Calculated properties

* La12MgNi5 (Immm): r²SCAN theoretical band gap 0.00 eV
* Cl8 In2 Pb3 (C2/m): r2SCAN+rVV10 theoretical band gap 2.41 eV
* Ca3 P6 Sm2 U1 (C2/m): HSE06 (remark: 4f levels left out) theoretical band gap 1.24 eV
* Tm5Ir4Ge10 (P4/mbm): r²SCAN (remark: 4f levels left out) theoretical band gap 0.00 eV
* Ir5 Nb2 Ru1 (Pbam): r²SCAN theoretical band gap 0.00 eV
* Bi2 O12 Sm2 Ti3 (I4/mmm): HSE06 (remark: 4f levels left out) theoretical band gap 3.66 eV
* Nb2Ir2GeSi (Pm): HSE06 theoretical band gap 1.20 eV
* C$_{24}$H$_{34}$N$_{4}$NiS$_{4}$ (P$\bar{1}$): HSE06 theoretical band gap 3.61 eV
* As1 Ce1 O1 Rh1 (P4/nmm): HSE06 theoretical band gap 0.00 eV
* potassium strontium hexanitrocuprate(II) (Fmmm): HSE06 theoretical band gap 2.84 eV
* C$_{6}$H$_{8}$CdN$_{10}$O$_{4}$ (C2/c): HSE06 theoretical band gap 5.72 eV
* K2CeSc2S6 (C2/m): HSE06 theoretical band gap 2.44 eV